{"formula": "Ga0.733Ru0.267As", "sg": "F-43m", "case": "random alloy", "xc": "r2SCAN", "mixing energy [meV/atom]": 100.0, "interaction parameter [eV per shared site]": 1.023, "density [g/cm³]": 5.73, "volume above Vegard's law [%]": 0.9}
{"formula": "Sr4Ir0.25Rh0.75O6", "sg": "No. 167", "case": "random mixed crystal", "xc": "r2SCAN", "mixing energy [meV/atom]": -4.5, "interaction parameter [eV per shared site]": -0.262, "net spin moment [μB/atom]": 0.09, "density [g/cm³]": 5.86, "volume above Vegard's law [%]": 0.0}
{"formula": "Mg0.5Zn0.5V2O6", "sg": "C2/m", "case": "random alloy", "xc": "r2SCAN", "mixing energy [meV/atom]": 0.3, "interaction parameter [eV per shared site]": 0.011, "density [g/cm³]": 4.01, "volume above Vegard's law [%]": -0.1}
{"formula": "AgGa(S1−xSex)2 (x = 0.104)", "sg": "No. 122", "case": "random mixed crystal", "xc": "r2SCAN", "mixing energy [meV/atom]": 2.1, "interaction parameter [eV per shared site]": 0.044, "density [g/cm³]": 4.78, "volume above Vegard's law [%]": -0.1}
{"formula": "ScxMg1−xS (x = 0.233)", "sg": "No. 225", "case": "random mixed crystal", "xc": "r2SCAN", "mixing energy [meV/atom]": 59.0, "interaction parameter [eV per shared site]": 0.659, "density [g/cm³]": 2.87, "volume above Vegard's law [%]": 0.5}
{"formula": "MoSe1.767Te0.233", "sg": "P63/mmc", "case": "random alloy", "xc": "r2SCAN+rVV10", "mixing energy [meV/atom]": 7.0, "interaction parameter [eV per shared site]": 0.102, "density [g/cm³]": 6.88, "volume above Vegard's law [%]": 0.7}
{"formula": "ZrxHf1−xO2 (x = 0.75)", "sg": "No. 14", "case": "random mixed crystal", "xc": "r2SCAN", "mixing energy [meV/atom]": 0.4, "interaction parameter [eV per shared site]": 0.006, "density [g/cm³]": 6.84, "volume above Vegard's law [%]": 0.0}
{"formula": "NiAl1−xZnx (x = 0.767)", "sg": "No. 221", "case": "random mixed crystal", "xc": "r2SCAN", "mixing energy [meV/atom]": 0.4, "interaction parameter [eV per shared site]": 0.005, "net spin moment [μB/atom]": 0.00, "density [g/cm³]": 8.23, "volume above Vegard's law [%]": 0.0}
{"formula": "Ca(CuxAu1−x)2Si2 (x = 0.75)", "sg": "No. 139", "case": "random mixed crystal", "xc": "r2SCAN", "mixing energy [meV/atom]": -0.1, "interaction parameter [eV per shared site]": -0.002, "density [g/cm³]": 5.75, "volume above Vegard's law [%]": 0.2}
{"formula": "CaVxRh1−xO3 (x = 0.75)", "sg": "No. 62", "case": "random mixed crystal", "xc": "r2SCAN+U", "mixing energy [meV/atom]": -18.8, "interaction parameter [eV per shared site]": -0.502, "net spin moment [μB/atom]": 0.10, "density [g/cm³]": 4.65, "volume above Vegard's law [%]": -0.2}
{"formula": "Sc3.75As0.25C3", "sg": "I-43d", "case": "random alloy", "xc": "r2SCAN", "mixing energy [meV/atom]": -13.7, "interaction parameter [eV per shared site]": -0.408, "density [g/cm³]": 3.98, "volume above Vegard's law [%]": -0.5}
{"formula": "SnxPt1−xSe2 (x = 0.619)", "sg": "No. 164", "case": "random mixed crystal", "xc": "r2SCAN+rVV10", "mixing energy [meV/atom]": -17.4, "interaction parameter [eV per shared site]": -0.222, "net spin moment [μB/atom]": 0.00, "density [g/cm³]": 6.83, "volume above Vegard's law [%]": 1.9}
{"formula": "MgSi0.25Ge0.75P2", "sg": "I-42d", "case": "random alloy", "xc": "r2SCAN", "mixing energy [meV/atom]": 0.6, "interaction parameter [eV per shared site]": 0.014, "density [g/cm³]": 2.82, "volume above Vegard's law [%]": 0.0}
{"formula": "Ag0.467Cu1.533ZnSnS4", "sg": "I-42m", "case": "random alloy", "xc": "r2SCAN", "mixing energy [meV/atom]": 5.7, "interaction parameter [eV per shared site]": 0.128, "density [g/cm³]": 4.66, "volume above Vegard's law [%]": -0.2}
{"formula": "In2V0.625Ti0.375O5", "sg": "Pna21", "case": "random alloy", "xc": "r2SCAN+U", "mixing energy [meV/atom]": 0.5, "interaction parameter [eV per shared site]": 0.016, "net spin moment [μB/atom]": 0.08, "density [g/cm³]": 6.33, "volume above Vegard's law [%]": 0.0}
{"formula": "Cu2HgSiSe3.583S0.417", "sg": "Pmn21", "case": "random alloy", "xc": "r2SCAN", "mixing energy [meV/atom]": 2.2, "interaction parameter [eV per shared site]": 0.048, "density [g/cm³]": 6.11, "volume above Vegard's law [%]": 0.0}